Computed values

crystal  symmetry  functional  result
n-decane (C₁₀H₂₂)  -  r2SCAN+rVV10  electron effective mass along a direction 21° from [110] 1.3 m_0; electron effective mass along a direction 17° from [11̄0] 4.1 m_0; effective mass of electrons at an angle of 10° to the normal of the ab plane 8.8 m_0
ZnP  Pbca, #61  DFT (r2SCAN)  effective electron mass in the b direction 0.28 m_0; electron mass parallel to the c-axis 0.32 m_0; electron effective mass along the a axis 0.36 m_0
Cs₂TiI₅  I4mm, #107  r2SCAN+U+rVV10  m_n* parallel to the (001) plane 16 m_0
CaW2O6  C2/m  r2SCAN+U  effective electron mass in the b direction 2.3 m_0; electron m* at 6° relative to the a axis 3.6 m_0; effective mass of electrons at an angle of 6° to the normal of the ab plane 8.0 m_0
LiRhSnO4  Imma  DFT (r2SCAN)  electron mass parallel to the c-axis 0.63 m_0; effective electron mass in the b direction 0.81 m_0; electron effective mass along the a axis 0.91 m_0
Zn₃InAlSe₆  R3, #146  r2SCAN+rVV10  m_n* parallel to the (001) plane 0.20 m_0; electron mass parallel to the c-axis 0.17 m_0
FrCoF₆  P1̄, #2  r2SCAN+U  electron effective mass along a direction 10° from [111] 14 m_0
C16H14N2O3S2  P-1  r2SCAN+rVV10  electron effective mass at 3° from the b axis 11 m_0; electron effective mass m* along a direction tilted 4° from the reciprocal axis a* 25 m_0
PbU₃O₈  P1̄, #2  r2SCAN+U  electron effective mass along the a axis 3.4 m_0; electron effective mass along a direction 2° from [011̄] 38 m_0
SrLa2Se4  Pnma  r2SCAN+rVV10  effective electron mass in the b direction 0.62 m_0; electron mass parallel to the c-axis 0.67 m_0; electron effective mass along the a axis 0.79 m_0
Li₃Zn(CO₃)(PO₄)  P2₁, #4  DFT (r2SCAN)  effective electron mass in the b direction 0.61 m_0; electron effective mass along a direction 27° from [101] 0.64 m_0; [101̄]-direction electron mass 0.69 m_0
NaGdP₂S₆  P1̄, #2  DFT (r2SCAN)  electron effective mass along a direction 9° from [011̄] 44 m_0
CuPdP₂O₇  C2/c, #15  DFT (r2SCAN)  electron effective mass along a direction 6° from [101] 1.5 m_0; effective electron mass in the b direction 2.7 m_0; electron effective mass along a direction 20° from [101̄] 3.1 m_0
Y₆IrI₁₀  P1̄, #2  r2SCAN+rVV10  electron effective mass along a direction 17° from [11̄1] 6.9 m_0; electron effective mass along a direction 9° from [101̄] 8.9 m_0; electron effective mass along a direction 14° from [111] 20 m_0
SrInPaO₅  C2/c, #15  DFT (r2SCAN)  electron effective mass m* along a direction tilted 15° from the reciprocal axis a* 0.63 m_0; electron effective mass at 15° from the c axis 0.70 m_0; effective electron mass in the b direction 0.71 m_0
BaLa₂Se₄  Cmcm, #63  r2SCAN+rVV10  electron effective mass along the a axis 0.37 m_0; effective electron mass in the b direction 0.74 m_0; electron mass parallel to the c-axis 1.4 m_0
NH4Li(NH3)4PNH2S3·NH3  P-1  r2SCAN+rVV10  electron effective mass along a direction 20° from [110] 0.54 m_0; m_e* at 20° from the (010) plane normal 0.70 m_0; effective mass of electrons at an angle of 10° to the normal of the ab plane 1.0 m_0
NOBr  P2₁/c, #14  r2SCAN+rVV10  electron effective mass at 6° from the c axis 1.1 m_0; effective electron mass in the b direction 3.2 m_0; electron effective mass m* along a direction tilted 6° from the reciprocal axis a* 4.6 m_0
Ra₂UF₈  C2/m, #12  r2SCAN+U  effective electron mass in the b direction 19 m_0
BaHgGeSe₄  Ama2, #40  r2SCAN+rVV10  electron mass parallel to the c-axis 0.42 m_0; electron effective mass along the a axis 0.44 m_0; effective electron mass in the b direction 0.61 m_0
BaPdSc₂Se₄  Cmcm, #63  DFT (r2SCAN)  electron effective mass along the a axis 0.52 m_0; effective electron mass in the b direction 2.2 m_0; electron mass parallel to the c-axis 2.9 m_0
PtSnO₄  C2/m, #12  r2SCAN+rVV10  effective electron mass in the b direction 1.7 m_0; electron effective mass at 5° from the c axis 3.3 m_0; electron effective mass m* along a direction tilted 5° from the reciprocal axis a* 12 m_0
CsBaAu₃H₆  R3, #146  DFT (r2SCAN)  m_n* parallel to the (001) plane 0.42 m_0; electron mass parallel to the c-axis 1.2 m_0
BiAs2S4  P1  r2SCAN+rVV10  [101]-direction electron mass 0.45 m_0; electron effective mass along a direction 13° from [11̄1̄] 1.9 m_0; m_e* at 16° from the (010) plane normal 2.8 m_0